Calculated properties

Calculations on Mn replacing Ni at the Σ5 (210) symmetric tilt boundary about [001] in fluorite-structured NiSi2 (solute on a boundary-plane Ni site, areal density one per 1.30 nm²) with r2SCAN (remark: not checked against measurements) yield a segregation energy from a substitutional site in bulk NiSi2 (negative if bound) of 0.48 eV.
Calculations on Cu substituting for Ni at the coincidence interface of Si-terminated NiSi2(111) with N-terminated TiN(111) (one solute atom per 0.88 nm², matched at 7:12 surface cells, rotated by 10.9°, TiN strained by -2.8% and -2.8%) with PBEsol (remark: not checked against measurements; an idealized interface, with no sites tried inside the TiN) yield a segregation energy from a substitutional site in bulk NiSi2 (negative if bound) (most stable site) of -0.86 eV.